Simulation summary

| Compound | Space group | Case | Functional | Work function [eV] |
|---|---|---|---|---|
| PtCoSi2 | Pmc21 | (010) face, 5.9 Å slab | PBEsol | 4.80 |